First-principles data

Nb3TeI7 (P3m1), under uniaxial strain of -0.8% in the [11-20] direction | rev-vdW-DF2 | volume 31.6 Å³/atom